Task: estimate the RPBE result for the coincidence interface of RuAl(110) with Ta-terminated WC-type TaN(0001) (6:10 surface unit cells, twist angle 24.7°, in-plane strain in TaN of 1.6% and -0.5%) (remark: not checked against measurements; an idealized interface).
Answer: work of cleaving inside the RuAl, leaving its interfacial layer attached 3.54 J/m²